When vacancy-ordered double perovskite rubidium hexachloroplatinate(IV) [Fm-3m] is calculated with PBEsol, the calculated lowest direct bandgap is 1.802 eV.